Computed values

Ba$_{2}$ZnPBi [Cmc2$_{1}$] by PBEsol -> crystallographic density D$_{x}$ 6.109 g/cc, average nearest-neighbor distance ⟨d$_{NN}$⟩ 2.768 Å, unit cell dimension a 4.208 Å, lattice constant b 18.22 Å, lattice constant c 8.226 Å, average P-site bond length (2 nearest neighbors) 2.371 Å
RbCaSbBr$_{6}$ [P$\bar{3}$1m] by HSE06 -> crystallographic density D$_{x}$ 3.360 g/cc, average nearest-neighbor distance ⟨d$_{NN}$⟩ 2.909 Å, unit cell dimension a 7.528 Å, lattice constant c 14.63 Å